Simulation summary

regular Si-Si bond site with sulfur added near the interface between SiO$_2$ and a (001)-oriented Si substrate (model 2), z = 1.9 Å into Si, with z = 0 at interface 1 by HISS (remark: one site in one model; shallow levels aren't counted; the passivant doesn't stay bonded at the defect; the defect moves or rebonds away from this site) => charge state stable for all Fermi levels in the Si band gap 0.00 e